silver(I) tetrafluoroborate (AgBF4) (space group Pnma), holes in the valence band by HSE06 + spin-orbit coupling (remark: The holes are so heavy that they may hop rather than move in bands, which the calculation assumes) => thermopower at 300 K for a doping level of 1e+18 cm⁻³ 831 μV K⁻¹, thermopower at 300 K for a doping level of 1e+19 cm⁻³ 633 μV K⁻¹, thermopower at 300 K for a doping level of 1e+20 cm⁻³ 435 μV K⁻¹, thermopower at 300 K for a doping level of 1e+21 cm⁻³ 236 μV K⁻¹
C14H28N2O12Zn (space group P-1), conduction electrons by r2SCAN + spin-orbit coupling (remark: The electrons are so heavy that they may hop rather than move in bands, which the calculation assumes) => thermopower at 300 K for a doping level of 1e+18 cm⁻³ -689 μV K⁻¹, thermopower at 300 K for a doping level of 1e+19 cm⁻³ -490 μV K⁻¹, thermopower at 300 K for a doping level of 1e+20 cm⁻³ -291 μV K⁻¹, thermopower at 300 K for a doping level of 1e+21 cm⁻³ -78 μV K⁻¹
fluorite-type radium fluoride, holes in the valence band by HSE06 + spin-orbit coupling => thermopower at 300 K for a doping level of 1e+18 cm⁻³ 771 μV K⁻¹, thermopower at 300 K for a doping level of 1e+19 cm⁻³ 572 μV K⁻¹, thermopower at 300 K for a doping level of 1e+20 cm⁻³ 376 μV K⁻¹, thermopower at 300 K for a doping level of 1e+21 cm⁻³ 191 μV K⁻¹
Sm4O4Se3 (space group Amm2), holes in the valence band by r2SCAN + spin-orbit coupling => thermopower at 300 K for a doping level of 1e+18 cm⁻³ 552 μV K⁻¹, thermopower at 300 K for a doping level of 1e+19 cm⁻³ 360 μV K⁻¹, thermopower at 300 K for a doping level of 1e+20 cm⁻³ 212 μV K⁻¹, thermopower at 300 K for a doping level of 1e+21 cm⁻³ 83 μV K⁻¹
silver sulphate (Ag2SO4) (space group I-42m), holes in the valence band by r2SCAN + spin-orbit coupling => thermopower at 300 K for a doping level of 1e+18 cm⁻³ 515 μV K⁻¹, thermopower at 300 K for a doping level of 1e+19 cm⁻³ 319 μV K⁻¹, thermopower at 300 K for a doping level of 1e+20 cm⁻³ 140 μV K⁻¹, thermopower at 300 K for a doping level of 1e+21 cm⁻³ 38 μV K⁻¹
HfSe3 (space group P21/m), holes by r2SCAN + spin-orbit coupling (remark: The undoped crystal's own electrons and holes change the coefficient by 10 μV/K or more up to 10¹⁹ per cm³ at 600 K and up to 10²⁰ at 900 K, and the second set's often at heavier doping and lower temperature too. Those values, of which some even have their sign reversed, hang on the gap, and on giving electrons and holes the same relaxation time. r2SCAN usually makes a gap too narrow. HSE06 gives these bands a gap of 0.79 eV) => thermopower at 300 K for a doping level of 1e+18 cm⁻³ 503 μV K⁻¹, thermopower at 300 K for a doping level of 1e+19 cm⁻³ 309 μV K⁻¹, thermopower at 300 K for a doping level of 1e+20 cm⁻³ 138 μV K⁻¹, thermopower at 300 K for a doping level of 1e+21 cm⁻³ 40 μV K⁻¹
paraelectric LN (space group R-3c), holes in the valence band by r2SCAN + spin-orbit coupling => thermopower at 300 K for a doping level of 1e+18 cm⁻³ 742 μV K⁻¹, thermopower at 300 K for a doping level of 1e+19 cm⁻³ 544 μV K⁻¹, thermopower at 300 K for a doping level of 1e+20 cm⁻³ 347 μV K⁻¹, thermopower at 300 K for a doping level of 1e+21 cm⁻³ 166 μV K⁻¹
tungsten(VI) dichloride dioxide (WO2Cl2) (space group Pmc21), holes in the valence band by r2SCAN + spin-orbit coupling => thermopower at 300 K for a doping level of 1e+18 cm⁻³ 729 μV K⁻¹, thermopower at 300 K for a doping level of 1e+19 cm⁻³ 532 μV K⁻¹, thermopower at 300 K for a doping level of 1e+20 cm⁻³ 338 μV K⁻¹, thermopower at 300 K for a doping level of 1e+21 cm⁻³ 169 μV K⁻¹
AuGeAs (space group C2), holes in the valence band by r2SCAN + spin-orbit coupling (remark: The undoped crystal's own electrons and holes change the coefficient by 10 μV/K or more up to 10¹⁹ per cm³ at 600 K and up to 10²⁰ at 900 K, and the second set's often at heavier doping and lower temperature too. Those values hang on the gap, and on giving electrons and holes the same relaxation time. r2SCAN usually makes a gap too narrow. HSE06 gives these bands a gap of 0.46 eV) => thermopower at 300 K for a doping level of 1e+18 cm⁻³ 433 μV K⁻¹, thermopower at 300 K for a doping level of 1e+19 cm⁻³ 246 μV K⁻¹, thermopower at 300 K for a doping level of 1e+20 cm⁻³ 98 μV K⁻¹, thermopower at 300 K for a doping level of 1e+21 cm⁻³ 42 μV K⁻¹
ErAgS2 (space group I41md), holes in the valence band by DFT-HSE06 => thermopower at 300 K for a doping level of 1e+18 cm⁻³ 572 μV K⁻¹, thermopower at 300 K for a doping level of 1e+19 cm⁻³ 375 μV K⁻¹, thermopower at 300 K for a doping level of 1e+20 cm⁻³ 186 μV K⁻¹, thermopower at 300 K for a doping level of 1e+21 cm⁻³ 40 μV K⁻¹
bismuth oxyselenide (Bi2O2Se) (space group C2/c), conduction electrons by HSE06 + spin-orbit coupling => thermopower at 300 K for a doping level of 1e+18 cm⁻³ -427 μV K⁻¹, thermopower at 300 K for a doping level of 1e+19 cm⁻³ -234 μV K⁻¹, thermopower at 300 K for a doping level of 1e+20 cm⁻³ -81 μV K⁻¹, thermopower at 300 K for a doping level of 1e+21 cm⁻³ -21 μV K⁻¹
orthorhombic dicalcium germanide, holes in the valence band by r2SCAN + spin-orbit coupling (remark: The undoped crystal's own electrons and holes change the coefficient by 10 μV/K or more up to 10¹⁸ per cm³ at 600 K and up to 10¹⁹ at 900 K, and the second set's often at heavier doping and lower temperature too. Those values, of which some even have their sign reversed, hang on the gap, and on giving electrons and holes the same relaxation time. r2SCAN usually makes a gap too narrow. HSE06 gives these bands a gap of 0.74 eV) => thermopower at 300 K for a doping level of 1e+18 cm⁻³ 458 μV K⁻¹, thermopower at 300 K for a doping level of 1e+19 cm⁻³ 264 μV K⁻¹, thermopower at 300 K for a doping level of 1e+20 cm⁻³ 101 μV K⁻¹, thermopower at 300 K for a doping level of 1e+21 cm⁻³ 20 μV K⁻¹